Computed values

With DFT-LDA, we obtain for wurtzite-type Zn₀.₆₇Mg₀.₃₃O containing Sn at 4.17% of cation sites and charge-balancing cation vacancies at 4.17% of cation sites (0 GPa, Zn₂₈Mg₁₆Sn₂O₄₈ quasirandom supercell, single configuration) (remark: not checked against measurements) a longitudinal sound speed along c at open circuit of 5.86 km/s. Calculations on (Be, Ge)-codoped w-AlN with Be on 8.33% and Ge on 8.33% of cation sites (0 GPa, Al₄₀Be₄Ge₄N₄₈ quasirandom supercell, single configuration) with DFT (PBEsol) yield a longitudinal sound speed along c at open circuit of 10.32 km/s.